Calculated properties

The V_N (q = 0) defect (site 2 of 6) in monoclinic ordered Ga3.5Al0.5N3P (space group Cm, #8) (32-site supercell) was studied in r2SCAN meta-GGA, where its mean outward shift of the defect site's first shell of neighbours equals -0.026 Å and its largest shift of a host atom equals 0.164 Å. Within r2SCAN+D3(BJ), monoclinic ordered Hf0.5Zr0.25Ti0.25Se2 (space group P2, #3) is found to have a lattice constant a of 6.144 Å, a lattice constant b of 7.422 Å, a lattice constant c of 6.421 Å, a density of 6.396 g/cm³, a mean distance to the nearest neighbour of 2.613 Å and a β of the conventional cell of 90.08 °. The V_Co (q = 0) defect (site 1 of 3) in rhombohedral NbMoCo4 (space group R-3m, #166) (36 atoms per supercell, pure elements as reference) was studied in r2SCAN meta-GGA (remark: doubtful), where its formation energy equals 1.94 eV. A neutral As interstitial in Ba2ZnNAs (space group P21/m) (30-atom cell) was studied in HSE06 hybrid DFT, where its computed widest gap near the Fermi level equals 1.280 eV and its computed gap between filled and empty levels equals 0.000 eV. Within optB88-vdW, the Ru_Rh defect in orthorhombic Ca2LaRh (space group Cmcm, #63) (1 out of 6) is found to have a density of states within about 0.4 eV of the Fermi level of 0.757 states/eV per atom. Within MACE-MPA-0 (machine-learned potential), triclinic TiAlBr5Cl (space group P1, #1) is found to have a formation energy of -1.26 eV/atom. Within mBEEF, the Ag_Au defect (next to 2 Au, 2 In and 6 Ni) in monoclinic Ni2Au2In (space group C2/c, #15) (1 out of 12) (remark: doubtful: it includes the strain energy of another functional's geometry) is found to have a substitution energy of 0.43 eV. tetragonal KMoPO5Cl (space group P4/nmm, #129) was studied in r2SCAN+rVV10, where its magnetic moment equals 0.11 μB/atom. The Cu_Ni defect in hexagonal BaNi2Al9 (space group P6/mmm, #191) (1 out of 4) was studied in HSE06 hybrid DFT, where its density of states within about 0.4 eV of the Fermi level equals 0.307 states/eV per atom. The (010) surface of Ti2Ta2Zn (space group Fmmm) (8.7 Å film) was studied in r2SCAN meta-GGA, where its mean distance to the nearest neighbour equals 2.728 Å, its distance between the film's outermost nuclei equals 6.463 Å and its shortest distance between two atoms equals 2.617 Å. The Cs_Ba defect in monoclinic K2BaBiH (space group P2/m, #10) (1 out of 6) was studied in PET-OMat-S+D3(BJ) (machine-learned potential), where its substitution energy equals 0.94 eV. Within DFT (PBEsol), the (11-20) face of hexagonal SrRuGe3 (space group P63/mmc, #194) (d_slab = 6.1 Å) is found to have a surface energy of 0.91 J/m2.